DFT results

Ba3Al3P5 (R-3c) by r²SCAN+rVV10 -> distance to the next valence band 0.00 eV
Ti2Rh2SbAs (Pm) by r²SCAN shifted to the HSE06 gap -> calculated onset above band gap 0.60 eV, onset of direct absorption at 10 per μm 2.52 eV, direct absorption at 589 nm 1.0 per μm, efficiency of an ideal solar cell 0.5 μm thick by direct absorption 15.4 %